Q: What does GGA-PBEsol give for VNiF [R3m] (ε_biax = -1.5% in the (0001) plane)?
A: The calculated energy band gap is 0.00 eV.

Q: What does GGA-PBEsol give for Cd4SSe2Te [P3m1] (+2% biaxial (0001) strain at constant perpendicular cell length) (remark: without LO-TO splitting)?
A: The highest phonon wavenumber at q = 0 (without LO–TO splitting) is 258 cm^-1.

Task: estimate the DFT-LDA result for CsCl-type FeCo.
Answer: ΔH_f 0.02 eV per atom

Q: What does MACE-MPA-0 (machine-learned potential) give for Au3Cu2Ag3 [P-4m2] (-3% biaxial strain in the (001) plane)?
A: The average volume per atom is 16.3 Å³/atom.

Q: What does SevenNet-l3i5 (machine-learned potential) give for ScGaBiAlO6 [R3]?
A: The minimum optical phonon frequency ω_min at the Γ point (imaginary modes negative) is 132.4 cm^-1.

Q: What does r²SCAN give for ordered GaTe0.5S0.5 [R-3m]?
A: The DOS within ~0.2 eV of E_F is 0.425 states/eV per atom and the average Fermi velocity is 8.510 10⁵ m/s.

Task: estimate the GGA-PBE result for Ag5FBr4 [I4/mmm].
Answer: average volume per atom 25.0 Å³/atom

Q: What does GGA-PBE give for Sr3Ni3SbAs2 [I41md]?
A: The maximum local spin moment is 0.000 Bohr magnetons.